Computed values

## bare (111)-oriented iridium surface, Cl atom (bonded to W; Cl-W 2.31 Å) of intact adsorbed WCl6, coverage 0.98 × 10¹⁴ cm⁻²
RPBE ΔSCF on r²SCAN+rVV10 geometries results
remark: not checked against measurements; at best metastable, as a reacted form is lower
core-level Cl 2p3/2 binding-energy shift (relative to Cl bonded to W in gaseous WCl6, after adding the adsorbate-free surface's work function): -2.29 eV

## HfZrO4 in Pc, Mn on Hf's site, polar orthorhombic phase, Hf and Zr in alternate (001) planes, charge -2, spin 5/2, about C1 symmetry, nucleus: O with 2 Zr at 2.11 to 2.19 Å, 1 Mn at 2.17 Å and 1 Hf at 2.18 Å, 2.17 Å from the atom with the most spin
r²SCAN on HSE06 geometries results
remark: in a test radical the isotropic part was over 25% off the all-electron value
isotropic ¹⁷O hyperfine coupling a: -7.22 MHz
axial ¹⁷O hyperfine coupling b (A∥ = a + 2b): -1.01 MHz

## hydroxylated rutile SnO2(110), with 4.7 terminal OH and 4.7 bridging OH per nm², etch step *Sn + *OH + HF(g) + HF(g) → *Sn-F + HF(g) + H2O(g) (HF turning OH into H2O, with a second HF as the proton's relay), cell area 1.29 nm²
HSE06-D3(BJ)//r²SCAN+rVV10 results
remark: sensitive to the slab's thickness
lowest unoccupied level of the slab (after the step, with any gaseous product gone, relative to vacuum): -5.25 eV

## Si2H6 adsorbed on Si-terminated NbSi2(10-12) precovered with 3.9 N(CH3)2 per nm², 1.53 nm² cell
RPBE//rev-vdW-DF2 results
remark: the same calculation in rev-vdW-DF2 missed its lab check on clean surfaces; the layer rearranges into a higher form than its reference, and a lower one may exist; an adsorbed state may be short-lived
adsorption energy (negative if bound): 1.01 eV

## atomic Si on the Ru(101̄5) stepped surface, Si coverage 1.0 atoms/nm², lowest-energy site
rev-vdW-DF2 results
vibrational frequency of Si in the fixed host (lowest of three modes): 216 cm⁻¹
vibrational frequency of Si in the fixed host (middle of three modes): 226 cm⁻¹
vibrational frequency of Si in the fixed host (highest of three modes): 298 cm⁻¹

## zincblende CdTe, Cl–vacancy defect pair (Cl_Te–V_Cd), charge -1, C3v symmetry, atom: the defect's Cl, with 3 Cd as neighbours
PBEsol at r²SCAN's lattice results
single-atom (Einstein) wavenumber (stiffest axis, with all other atoms held, 64-site cell, one k-point): 125 cm-1

## amorphous In-Ga-Zn oxide (In:Ga:Zn = 2:1:2), O atom (of a hydroxyl; neighbours Ga at 1.82 Å (which has 4 O), Zn at 1.99 Å (4 O); H at 1.000 Å; 1.0 Å from the defect) at interstitial H (charge -1; as a hydroxyl; nearest metals Ga at 2.3 Å, Zn at 2.4 Å, In at 2.9 Å, Zn at 3.1 Å and In at 3.3 Å)
DFT (r2SCAN) results
remark: such values missed their lab check; a learned potential made the glass; the structure isn't a minimum in HSE06; metals trap two of the electrons, and in HSE06 such forms are almost never as stable as charge +1; includes a lasting rearrangement of the glass
quadrupole coupling C_Q of ¹⁷O: 6.57 MHz
field-gradient asymmetry η: 0.44

## bare Al(111) facet, reaction AlMe2(OiPr) → AlMe(OiPr)* + Me* (dissociative adsorption), 1.10 nm² supercell
rev-vdW-DF2//r²SCAN+rVV10 results
remark: not checked against measurements
adsorption energy before reaction (negative if bound): -1.52 eV
reaction energy (from the separated reactants to the product): -1.06 eV
reaction energy (from the separated reactants to the product, at the best site found): -1.26 eV

## La,Gd-codoped polar orthorhombic (Pca2_1) Hf₀.₅Zr₀.₅O₂ with La on 6.25% and Gd on 6.25% of the cation sites and compensating vacancies on 3.12% of the O sites, fully relaxed, one Hf₁₄Zr₁₄La₂Gd₂O₆₂ special quasirandom structure (SQS), single-domain, x_1 along the long axis and x_3 along P, with P referenced to fluorite
hybrid DFT (HSE06) results
remark: not checked against measurements
elastic constant C11: 297 GPa
elastic constant C22: 367 GPa
elastic constant C33: 372 GPa
elastic constant C23: 129 GPa
elastic constant C13: 100 GPa
elastic constant C12: 124 GPa

## Mo₃Si in No. 223, Br in an interstitial position (Brᵢ), at 1 bar Br₂, assuming no compound formation
PBEsol on rescaled r²SCAN geometries results
remark: not checked against measurements; the small cell strains the interstitial, raising its energy
log10 of the solubility in Br atoms per host atom (100 °C): -133.1
log10 of the solubility in Br atoms per host atom (400 °C): -76.0
log10 of the solubility in Br atoms per host atom (800 °C): -49.4

## 4H-CSi in No. 186, Be–Cl defect pair (Be_Si–Cl_C), most favourable atomic arrangement for each defect charge
hybrid DFT (HSE06) results
remark: its two charges lie on unlike sites or axes; not checked against measurements
transition level above valence band (+1/0): 2.54 eV
pressure coefficient of the transition level's height above the valence band (+1/0): 8 meV/GPa
pressure coefficient of the transition level's depth below the conduction band (+1/0): -6 meV/GPa

## rhombohedral AlLaO₃ in No. 167, Li in an interstitial position (Liᵢ), μi = μi(pure element) for every species
rev-vdW-DF2 with HSE06 band edges results
remark: a lower state may be missing; not checked against measurements
formation energy with Fermi level in mid gap: 1.45 eV
most stable charge with Fermi level in mid gap: 1 e

## ScF₃ (100) facet at its site of sixfold coordination, ligand transfer F* + SiCl2(CH3)2 → Cl* + SiFCl(CH3)2, which hands Cl to a top Sc atom (originally bonded to 6 F), 1.62 nm² supercell
ωB97M-V//r²SCAN+rVV10 results
remark: not checked against measurements
energy of the most strongly bound state found (relative to the separated reactants): -1.59 eV

## calcium and tungsten co-doped tetragonal-phase ZrO₂ (P42/nmc), at 3.12% and 3.12% of cation sites, respectively, fully relaxed, single Zr₃₀CaWO₆₄ SQS
r²SCAN+rVV10 results
remark: not checked against measurements
mean optical permittivity: 5.08

## GaInO₄Zn in No. 160, B dopant on an O site (B_O), B_O in an ordered model, O site with 3 Ga / 1 Zn nearest neighbours, defect charge +3, B displaced from the lattice site, interstitial-plus-vacancy-like, phonon–free-carrier scattering omitted, 1×10²⁰ cm⁻³
r²SCAN + T-matrix and Boltzmann transport results
remark: this method missed its lab check on dopants that give free carriers; the defect's scattering is probably a little low; the real, disordered material conducts heat much less well; its structure depends on the supercell's size
lattice thermal conductivity at 300 K (perpendicular to c): 15.0 W/(m K)
lattice thermal conductivity at 300 K (along c): 11.5 W/(m K)

## a-Al₂O₃ terminated by OH at an areal density of 7.2 nm⁻², band of the O-H stretch of hydrogen-bonded OH bonded to three Al (one mode per cell) at the reacting site before the step O-H* + HfCl4 → O-HfCl3* + HCl, 1.1 nm² surface cell
DFT (PBEsol) results
remark: not checked against measurements; one small patch, and a learned potential made the glass; other bonds also changed, which the equation doesn't show; rough, from few k-points
infrared intensity (per cell, summed over both in-plane directions): 4300 km/mol

## otherwise clean GaN(11-20), reaction N2H4(g) + H* → N2H3* + H2(g) (exchange with a surface group; the molecule's H atom bonds to the surface group's H atom, and the rest of the molecule stays on the surface) at a surface Ga atom, 1.14 nm² cell
r²SCAN+rVV10 results
remark: not checked against measurements
adsorption energy before reaction (negative if bound): -2.06 eV
reaction energy (from the separated reactants to the separated products): -0.75 eV
reaction energy (from the separated reactants to the adsorbed products, before desorption): -0.93 eV
desorption energy of the gaseous product: 0.18 eV

## aqueous [B(C2H3O2)2(OH)(H2O)], tetrahedral, singlet, ligand bound by 2 carboxyl O; ligand, in any protonation state: acetate
ωB97M-V/SMD//B3LYP-D4 with 12 explicit outer waters results
total intrinsic atomic orbital charge on the outer waters: 0.07 e

## amorphous indium gallium zinc oxide with an atomic ratio of In:Ga:Zn = 1:3:6, O atom (bonded to 2 Ga and 1 Zn; to 1 Ga and 2 Zn without the defect; 2.42 Å from the defect) at interstitial H (charge -1; as H on metal; nearest metals Zn at 1.6 Å, Zn at 1.7 Å, Zn at 2.9 Å, Zn at 3.1 Å and Zn at 3.2 Å)
HSE06 on r²SCAN geometries results
remark: such values missed their lab check; a learned potential made the glass; usually not the lowest form at this charge; includes a lasting rearrangement of the glass
quadrupole coupling C_Q of ¹⁷O: 5.08 MHz

## acetic acid adsorbed on TiN(111), with a full layer of F in the places of the next N, 1.08 intact molecules per nm²
vdW-DF2 results
remark: not checked against measurements; an idealized termination
adsorption energy (negative if bound): -0.31 eV

## TiAlN2 in I41/amd, Mg migration by the interstitial mechanism, an ordered alloy
DFT (r2SCAN) results
Bader charge of Mg (at the transition state): 1.61 e
magnetic moment of Mg (at the transition state): 0 μB
relaxation volume (at the transition state): 20.8 Å³
shortest Mg-N distance (at the transition state): 1.83 Å
shortest Mg-Al distance (at the transition state): 2.11 Å
shortest Mg-Ti distance (at the transition state): 2.20 Å

## SiH₃CH₃* → CH₃* + SiH₃* on tetragonal MoSi₂(112) (Si-terminated) with 6.5 Br/nm² preadsorbed, supercell area of 1.24 nm²
harmonic transition-state theory on RPBE//rev-vdW-DF2 results
remark: the layer has a lower arrangement that the search missed; the surface itself rearranges; the layer rearranges into a higher form than its reference, and a lower one may exist
log10 of the reaction probability per collision from the gas (300 °C, if the layer doesn't block it): -37.2

## wurtzite AlN in No. 186, Zn–H defect pair (Zn_Al–Hᵢ), total magnetization (μB): 1 for q = +1, 0 for q = 0
DD-r²SCAN results
remark: such barriers missed their lab check, and real ones can be far lower
classical capture barrier from the configuration-coordinate curves (hole capture at charge 0): 0.00 eV
Marcus capture barrier (hole capture at charge 0): 0.01 eV

## bare β-Ga₂O₃ (010) surface, surface Ga atom (bonded to 3 O, and to N of the adsorbate; 0.1 Å below the adsorbate-free surface's top heavy atom) beside intact adsorbed aniline, coverage 0.73 × 10¹⁴ cm⁻²
r²SCAN+rVV10 results
remark: the surface is metastable, as it has a lower form
shortest bond length Ga-O: 1.76 Å
longest bond length Ga-O: 1.86 Å
bond length Ga-N (to the adsorbate): 2.02 Å